First-principles data

Calculations on a Zn atom (bonded to 4 O; 3.48 Å from the defect) (the higher in shift of 2 such) at an O vacancy with one H 2.8 Å away (charge -1; as H on metal; the missing O was bonded to 1 Ga and 2 Zn; the metals nearest to the vacant site are Zn at 1.5 Å, Ga at 1.6 Å, Zn at 1.9 Å, Zn at 3.2 Å and Zn at 3.5 Å) in gallium zinc oxide (amorphous, 1 Ga per 5 Zn) with DFT-r2SCAN (remark: not checked against measurements; a learned potential made the glass; metals trap two of the electrons, and in HSE06 such forms are almost never as stable as charge +1; without the cell's charged background, about 0.2 eV higher per unit of positive charge; with the core hole its sign may differ) yield an initial-state Zn 1s binding-energy shift (relative to its element's mean in the defect-free film) of 0.00 eV and an initial-state Zn 1s binding-energy shift (relative to the same atom without the defect) of -0.18 eV.
With DFT-r2SCAN, we obtain for a Zn atom (bonded to 4 O; 2.57 Å from the defect) at interstitial H (charge -1; as H on metal; nearest metals Ga at 1.6 Å, In at 2.2 Å, Zn at 2.6 Å, Zn at 2.7 Å and Ga at 3.6 Å) in amorphous In-Ga-Zn-O (In:Ga:Zn = 1:1:2) (remark: not checked against measurements; a learned potential made the glass; usually not the lowest form at this charge; includes a lasting rearrangement of the glass; without the cell's charged background, about 0.2 eV higher per unit of positive charge; with the core hole its sign may differ) an initial-state Zn 1s binding-energy shift (relative to its element's mean in the defect-free film) of 0.01 eV and an initial-state Zn 1s binding-energy shift (relative to the same atom without the defect) of 0.18 eV.
With DFT-r2SCAN, we obtain for a Zn atom (bonded to 3 O; 3.72 Å from the defect) at an O vacancy (charge +2; the missing O was bonded to 1 Ga and 2 Zn; nearest metals Ga at 2.3 Å, Zn at 2.4 Å, Zn at 2.9 Å, Ga at 2.9 Å and Ga at 3.1 Å) in gallium zinc oxide (amorphous, 1 Ga per 1 Zn) (remark: not checked against measurements; a learned potential made the glass; without the cell's charged background, about 0.2 eV higher per unit of positive charge; with the core hole its sign may differ) an initial-state Zn 1s binding-energy shift (relative to its element's mean in the defect-free film) of 0.84 eV and an initial-state Zn 1s binding-energy shift (relative to the same atom without the defect) of 0.21 eV.
With DFT-r2SCAN, we obtain for a Zn atom (bonded to 4 O; 3.34 Å from the defect) at interstitial H (charge +1; as a hydroxyl; nearest metals Ga at 2.4 Å, Zn at 2.5 Å, Ga at 2.5 Å, Ga at 2.6 Å and Zn at 3.3 Å) in gallium zinc oxide (amorphous, 2 Ga per 1 Zn) (remark: not checked against measurements; a learned potential made the glass; without the cell's charged background, about 0.2 eV higher per unit of positive charge; with the core hole its sign may differ) an initial-state Zn 1s binding-energy shift (relative to its element's mean in the defect-free film) of 0.06 eV and an initial-state Zn 1s binding-energy shift (relative to the same atom without the defect) of 0.22 eV.
Calculations on a Zn atom (bonded to 3 O and 1 H; to 4 O without the defect; 1.73 Å from the defect) at an O vacancy holding one H (charge -1; as H on metal; the missing O was bonded to 1 In and 2 Zn; nearest metals Zn at 1.7 Å, Zn at 1.9 Å, In at 2.3 Å, Ga at 3.3 Å and Ga at 3.7 Å) in amorphous In-Ga-Zn-O (In:Ga:Zn = 1:2:1) with DFT-r2SCAN (remark: not checked against measurements; a learned potential made the glass; metals trap two of the electrons, and in HSE06 such forms are almost never as stable as charge +1; without the cell's charged background, about 0.2 eV higher per unit of positive charge; with the core hole its sign may differ) yield an initial-state Zn 1s binding-energy shift (relative to its element's mean in the defect-free film) of 0.98 eV and an initial-state Zn 1s binding-energy shift (relative to the same atom without the defect) of 0.98 eV.
With DFT-r2SCAN, we obtain for a Zn atom (bonded to 4 O; 2.89 Å from the defect) at an O vacancy with one H 2.2 Å away (charge -1; as H on metal; the missing O was bonded to 1 In, 1 Ga and 2 Zn; the metals nearest to the vacant site are Ga at 1.7 Å, Zn at 1.8 Å, Zn at 2.3 Å, In at 2.4 Å and Zn at 2.9 Å) in a-InGaZnO4 cooled at a rate of 3 × 10¹² K/s (remark: not checked against measurements; a learned potential made the glass; metals trap two of the electrons, and in HSE06 such forms are almost never as stable as charge +1; without the cell's charged background, about 0.2 eV higher per unit of positive charge; with the core hole its sign may differ) an initial-state Zn 1s binding-energy shift (relative to its element's mean in the defect-free film) of 0.35 eV and an initial-state Zn 1s binding-energy shift (relative to the same atom without the defect) of 0.14 eV.
Calculations on a Zn atom (neighbours O at 1.89, 1.92, 1.98 and 2.06 Å; nearest metal Zn at 3.00 Å; 2.43 Å from the defect) at interstitial H (charge +1; as a hydroxyl; nearest metals Ga at 2.3 Å, Zn at 2.4 Å, Ga at 2.4 Å, Ga at 2.6 Å and Zn at 2.7 Å) in gallium zinc oxide (amorphous, 1 Ga per 2 Zn) with DFT-r2SCAN (remark: not checked against measurements; a learned potential made the glass; without the cell's charged background, about 0.2 eV higher per unit of positive charge; with the core hole its sign may differ) yield an initial-state Zn 1s binding-energy shift (relative to its element's mean in the defect-free film) of 0.05 eV and an initial-state Zn 1s binding-energy shift (relative to the same atom without the defect) of 0.42 eV.
Calculations on a Zn atom (bonded to 4 O; 2.55 Å from the defect) at interstitial H (charge -1; as a hydroxyl; nearest metals Zn at 2.5 Å, Zn at 2.7 Å, In at 2.8 Å, In at 2.8 Å and In at 2.9 Å) in indium zinc oxide (amorphous, 5 In per 1 Zn) with DFT-r2SCAN (remark: not checked against measurements; a learned potential made the glass; it may ionize in a larger cell; metals trap two of the electrons, and in HSE06 such forms are almost never as stable as charge +1; without the cell's charged background, about 0.2 eV higher per unit of positive charge; with the core hole its sign may differ) yield an initial-state Zn 1s binding-energy shift (relative to its element's mean in the defect-free film) of 0.28 eV and an initial-state Zn 1s binding-energy shift (relative to the same atom without the defect) of 0.12 eV.
With DFT-r2SCAN, we obtain for a Zn atom (bonded to 4 O; 3.84 Å from the defect) at an O vacancy holding one H (charge -1; as H on metal; the missing O was bonded to 3 In and 1 Zn; nearest metals In at 2.0 Å, In at 2.1 Å, Zn at 2.4 Å, Zn at 3.2 Å and Zn at 3.2 Å) in amorphous In-Ga-Zn-O (In:Ga:Zn = 2:1:3) (remark: not checked against measurements; a learned potential made the glass; it may ionize in a larger cell; metals trap two of the electrons, and in HSE06 such forms are almost never as stable as charge +1; includes a lasting rearrangement of the glass; without the cell's charged background, about 0.2 eV higher per unit of positive charge; with the core hole its sign may differ) an initial-state Zn 1s binding-energy shift (relative to its element's mean in the defect-free film) of -0.27 eV and an initial-state Zn 1s binding-energy shift (relative to the same atom without the defect) of -0.09 eV.
Calculations on a Zn atom (bonded to 4 O; 3.21 Å from the defect) at an O vacancy (charge 0; the missing O was bonded to 2 In and 2 Zn; nearest metals In at 1.7 Å, Zn at 1.9 Å, Zn at 2.1 Å, In at 2.9 Å and Zn at 3.2 Å) in indium zinc oxide (amorphous, 1 In per 5 Zn) with DFT-r2SCAN (remark: not checked against measurements; a learned potential made the glass; it may ionize in a larger cell; with the core hole its sign may differ) yield an initial-state Zn 1s binding-energy shift (relative to its element's mean in the defect-free film) of 0.25 eV and an initial-state Zn 1s binding-energy shift (relative to the same atom without the defect) of -0.24 eV.
Calculations on a Zn atom (bonded to 4 O; 2.97 Å from the defect) at an O vacancy holding one H (charge -1; as H on metal; the missing O was bonded to 2 In and 2 Zn; nearest metals Zn at 2.1 Å, In at 2.2 Å, In at 2.3 Å, Zn at 2.8 Å and Zn at 3.0 Å) in amorphous In-Zn oxide (In:Zn = 1:3) with DFT-r2SCAN (remark: not checked against measurements; a learned potential made the glass; it may ionize in a larger cell; metals trap two of the electrons, and in HSE06 such forms are almost never as stable as charge +1; without the cell's charged background, about 0.2 eV higher per unit of positive charge; with the core hole its sign may differ) yield an initial-state Zn 1s binding-energy shift (relative to its element's mean in the defect-free film) of 0.45 eV and an initial-state Zn 1s binding-energy shift (relative to the same atom without the defect) of 0.10 eV.
Calculations on a Zn atom (bonded to 4 O; 3.50 Å from the defect) at an O vacancy holding one H (charge +1; as H on metal; the missing O was bonded to 2 In and 1 Zn; nearest metals Zn at 1.8 Å, In at 2.0 Å, In at 2.3 Å, In at 3.2 Å and Zn at 3.5 Å) in amorphous In-Zn oxide (In:Zn = 1:2) with DFT-r2SCAN (remark: not checked against measurements; a learned potential made the glass; without the cell's charged background, about 0.2 eV higher per unit of positive charge; with the core hole its sign may differ) yield an initial-state Zn 1s binding-energy shift (relative to its element's mean in the defect-free film) of -0.18 eV and an initial-state Zn 1s binding-energy shift (relative to the same atom without the defect) of 0.03 eV.